First-principles data

Within PET-MAD-S 1.6 (machine-learned potential), AlGa2SbAs2 (No. 156) is found to have a bulk modulus B of 60 GPa.